EuAg2 [Imma] by r2SCAN → unscreened free-carrier plasma energy ħω_p 3.98 eV, smallest principal Drude plasma energy ħω_p 3.65 eV, lowest plasmon energy ħω_pl 8.33 eV, plasmonic figure of merit −ε′/ε″ at 633 nm 0.64, solar absorptance at zero transmittance 36 %, T_lum (film thickness 10 nm) 35 %
GdNi4B [P6/mmm] by r2SCAN → unscreened free-carrier plasma energy ħω_p 3.55 eV, smallest principal Drude plasma energy ħω_p 2.75 eV, lowest plasmon energy ħω_pl 14.69 eV, plasmonic figure of merit −ε′/ε″ at 633 nm 0.19, solar absorptance at zero transmittance 38 %, T_lum (film thickness 10 nm) 21 %
Y6Au5Sn [Cmmm] by r2SCAN → unscreened free-carrier plasma energy ħω_p 3.61 eV, smallest principal Drude plasma energy ħω_p 3.31 eV, lowest plasmon energy ħω_pl 11.99 eV, plasmonic figure of merit −ε′/ε″ at 633 nm 0.09, solar absorptance at zero transmittance 43 %, T_lum (film thickness 10 nm) 36 %
monoclinic NbPtSe4 [#8] by r2SCAN+rVV10 → unscreened free-carrier plasma energy ħω_p 2.14 eV, smallest principal Drude plasma energy ħω_p 1.08 eV, lowest plasmon energy ħω_pl 8.61 eV, solar absorptance at zero transmittance 61 %, T_lum (film thickness 10 nm) 41 %, width of the photon-energy range with hyperbolic dispersion 0.01 eV
cubic FeSi2 (iron disilicide) [#225] by r2SCAN → unscreened free-carrier plasma energy ħω_p 5.54 eV, lowest plasmon energy ħω_pl 21.02 eV, plasmonic figure of merit −ε′/ε″ at 633 nm 1.3, solar absorptance at zero transmittance 35 %, T_lum (film thickness 10 nm) 52 %, ⟨ε2^inter⟩ (800–2500 nm) 38
orthorhombic MgRuGa2 [#63] by r2SCAN → unscreened free-carrier plasma energy ħω_p 3.88 eV, smallest principal Drude plasma energy ħω_p 2.51 eV, lowest plasmon energy ħω_pl 16.85 eV, plasmonic figure of merit −ε′/ε″ at 633 nm 0.18, solar absorptance at zero transmittance 44 %, T_lum (film thickness 10 nm) 32 %
Au2SnTe [P21/m] by r2SCAN+rVV10 → unscreened free-carrier plasma energy ħω_p 4.74 eV, smallest principal Drude plasma energy ħω_p 1.59 eV, lowest plasmon energy ħω_pl 13.14 eV, plasmonic figure of merit −ε′/ε″ at 633 nm 0.11, solar absorptance at zero transmittance 38 %, T_lum (film thickness 10 nm) 21 %
Sr4MgIn2 [R-3m] by r2SCAN → unscreened free-carrier plasma energy ħω_p 1.88 eV, lowest plasmon energy ħω_pl 9.59 eV, solar absorptance at zero transmittance 47 %, T_lum (film thickness 10 nm) 30 %, width of the photon-energy range with hyperbolic dispersion 0.00 eV, ⟨ε2^inter⟩ (800–2500 nm) 24
hexagonal ErCo6Ge6 [#191] by r2SCAN → unscreened free-carrier plasma energy ħω_p 2.23 eV, lowest plasmon energy ħω_pl 19.23 eV, solar absorptance at zero transmittance 47 %, T_lum (film thickness 10 nm) 27 %, ⟨ε2^inter⟩ (800–2500 nm) 43
tetragonal Sr2IrCuC [#123] by r2SCAN → unscreened free-carrier plasma energy ħω_p 4.26 eV, smallest principal Drude plasma energy ħω_p 2.13 eV, lowest plasmon energy ħω_pl 8.47 eV, plasmonic figure of merit −ε′/ε″ at 633 nm 0.05, solar absorptance at zero transmittance 49 %, T_lum (film thickness 10 nm) 37 %
Ti4NiSi [P4/mcc] by r2SCAN → unscreened free-carrier plasma energy ħω_p 2.05 eV, smallest principal Drude plasma energy ħω_p 1.94 eV, lowest plasmon energy ħω_pl 16.80 eV, plasmonic figure of merit −ε′/ε″ at 633 nm 0.05, solar absorptance at zero transmittance 43 %, T_lum (film thickness 10 nm) 25 %
hexagonal YNiCu [#187] by r2SCAN → unscreened free-carrier plasma energy ħω_p 4.66 eV, smallest principal Drude plasma energy ħω_p 4.04 eV, lowest plasmon energy ħω_pl 12.49 eV, plasmonic figure of merit −ε′/ε″ at 633 nm 0.25, solar absorptance at zero transmittance 38 %, T_lum (film thickness 10 nm) 24 %
tetragonal TbMnSi [#129] by r2SCAN → unscreened free-carrier plasma energy ħω_p 1.18 eV, smallest principal Drude plasma energy ħω_p 1.10 eV, lowest plasmon energy ħω_pl 15.62 eV, solar absorptance at zero transmittance 51 %, T_lum (film thickness 10 nm) 26 %, width of the photon-energy range with hyperbolic dispersion 0.00 eV
orthorhombic NbB (niobium monoboride) [#62] by r2SCAN → unscreened free-carrier plasma energy ħω_p 4.19 eV, smallest principal Drude plasma energy ħω_p 3.77 eV, lowest plasmon energy ħω_pl 22.93 eV, solar absorptance at zero transmittance 44 %, T_lum (film thickness 10 nm) 22 %, width of the photon-energy range with hyperbolic dispersion 0.00 eV
orthorhombic MgZn14Ga [#38] by r2SCAN → unscreened free-carrier plasma energy ħω_p 7.55 eV, smallest principal Drude plasma energy ħω_p 6.66 eV, lowest plasmon energy ħω_pl 12.74 eV, plasmonic figure of merit −ε′/ε″ at 633 nm 0.82, solar absorptance at zero transmittance 19 %, T_lum (film thickness 10 nm) 7 %
tetragonal BaPdPtAl2 [#129] by r2SCAN → unscreened free-carrier plasma energy ħω_p 4.57 eV, smallest principal Drude plasma energy ħω_p 3.01 eV, lowest plasmon energy ħω_pl 12.01 eV, plasmonic figure of merit −ε′/ε″ at 633 nm 0.72, solar absorptance at zero transmittance 34 %, T_lum (film thickness 10 nm) 36 %
Y2Ni3CuAl4 [P-4m2] by r2SCAN → unscreened free-carrier plasma energy ħω_p 4.98 eV, smallest principal Drude plasma energy ħω_p 4.06 eV, lowest plasmon energy ħω_pl 15.25 eV, plasmonic figure of merit −ε′/ε″ at 633 nm 0.69, solar absorptance at zero transmittance 34 %, T_lum (film thickness 10 nm) 37 %
Zr3AlC2 MAX phase by r2SCAN → unscreened free-carrier plasma energy ħω_p 3.46 eV, smallest principal Drude plasma energy ħω_p 1.73 eV, lowest plasmon energy ħω_pl 16.61 eV, solar absorptance at zero transmittance 50 %, T_lum (film thickness 10 nm) 29 %, width of the photon-energy range with hyperbolic dispersion 0.00 eV
tetragonal CuSnOS [#129] by r2SCAN+rVV10 → unscreened free-carrier plasma energy ħω_p 3.23 eV, smallest principal Drude plasma energy ħω_p 0.68 eV, lowest plasmon energy ħω_pl 10.57 eV, solar absorptance at zero transmittance 65 %, T_lum (film thickness 10 nm) 84 %, width of the photon-energy range with hyperbolic dispersion 0.40 eV
orthorhombic Ca3Zn4Si4 [#71] by r2SCAN → unscreened free-carrier plasma energy ħω_p 2.51 eV, smallest principal Drude plasma energy ħω_p 1.26 eV, lowest plasmon energy ħω_pl 14.35 eV, solar absorptance at zero transmittance 48 %, T_lum (film thickness 10 nm) 15 %, width of the photon-energy range with hyperbolic dispersion 0.26 eV
orthorhombic CaAgIn6 [#65] by r2SCAN → unscreened free-carrier plasma energy ħω_p 6.28 eV, smallest principal Drude plasma energy ħω_p 6.10 eV, lowest plasmon energy ħω_pl 10.93 eV, plasmonic figure of merit −ε′/ε″ at 633 nm 1.7, solar absorptance at zero transmittance 16 %, T_lum (film thickness 10 nm) 18 %
tetragonal PdCu12Au3 [#123] by r2SCAN → unscreened free-carrier plasma energy ħω_p 6.53 eV, smallest principal Drude plasma energy ħω_p 6.31 eV, plasmonic figure of merit −ε′/ε″ at 633 nm 1.1, solar absorptance at zero transmittance 24 %, T_lum (film thickness 10 nm) 35 %, width of the photon-energy range with hyperbolic dispersion 0.00 eV
orthorhombic Ca2Ni2Si [#71] by r2SCAN → unscreened free-carrier plasma energy ħω_p 4.64 eV, smallest principal Drude plasma energy ħω_p 1.49 eV, lowest plasmon energy ħω_pl 12.69 eV, plasmonic figure of merit −ε′/ε″ at 633 nm 0.22, solar absorptance at zero transmittance 41 %, T_lum (film thickness 10 nm) 34 %
cubic TaWMoMn [#216] by r2SCAN → unscreened free-carrier plasma energy ħω_p 3.26 eV, lowest plasmon energy ħω_pl 15.88 eV, plasmonic figure of merit −ε′/ε″ at 633 nm 0.03, solar absorptance at zero transmittance 37 %, T_lum (film thickness 10 nm) 12 %, ⟨ε2^inter⟩ (800–2500 nm) 42